First-principles data

At the r2SCAN+rVV10 level, monoclinic ordered WTe1.5Se0.5 [Pm, #6] shows a formation energy of -0.22 eV/atom.
At the HSE level, monoclinic HfO7Si2Sr [C2, #5] shows a high-frequency dielectric constant ε∞ of 3.01, a n of 1.74, a double refraction of 0.043, a sub-gap reflectivity R of 0.072 and a clamped-ion polarisability of 13.5 Å³ per formula unit.
At the r²SCAN level, Co3MnSe4 [P-43m] (at 600 K) shows a frequency ω at which the normalized cumulative κL reaches 50% of 37 cm^-1 and a frequency ω at which the normalized cumulative κL reaches 90% of 107 cm^-1.
According to r²SCAN, orthorhombic CdNaO4V [Cmcm, #63] (at T = 300 K) has a frequency ω at which the normalized cumulative κL reaches 50% of 59 cm^-1 and a frequency ω at which the normalized cumulative κL reaches 90% of 286 cm^-1.
At the r2SCAN and r2SCAN+rVV10 level, rhombohedral ordered CdSe0.25S0.75 [R3m, #160] (remark: signs depend on the cell's orientation) shows a r33 of -3.90 pm/V, a r22 of -2.67 pm/V, a r13 of 1.71 pm/V and a r51 of 1.70 pm/V.
At the r2SCAN+U level, rhombohedral La2NiO6Pd [R-3, #148] shows a calculated band gap Eg of 1.83 eV.
At the r²SCAN level, orthorhombic AgCu2PS4 [Pmn2_1, #31] shows a longitudinal piezoelectric e constant maximised over direction of 0.29 C/m2, a largest longitudinal piezoelectric charge coefficient of 3.3 pC/N, a maximum shear piezoelectric charge constant of 5.6 pC/N, an absolute value of the hydrostatic piezoelectric charge coefficient of 0.3 pC/N, a highest longitudinal piezoelectric coefficient g of 38.7 mV m/N and a maximum k_t² of 0.7 %.
At the HSE06+SOC level, LaBiS3 [P21/m] shows an intrinsic thermopower along the most conductive direction at 900 K of -547 uV/K, a Seebeck coefficient S of the undoped material at 900 K along the axis of second-highest conductivity of 201 uV/K and a 900 K undoped thermopower along the axis of third-highest σ of 71 uV/K.